DFT results

compound  space group  method  result
Cs<sub>2</sub>LiIr(CN)<sub>6</sub>  Fm-3m, no. 225  r2SCAN  shear modulus μ 5.2 GPa; tensile modulus 14.6 GPa; transverse contraction ratio 0.41; mass per unit volume 3.35 g/cm³; bulk modulus 27.9 GPa; universal anisotropy 12
In<sub>4</sub>Bi<sub>3</sub>  R-3, no. 148  r2SCAN+rVV10  DOS(E<sub>F</sub>) (with SOC) 0.48 per eV per atom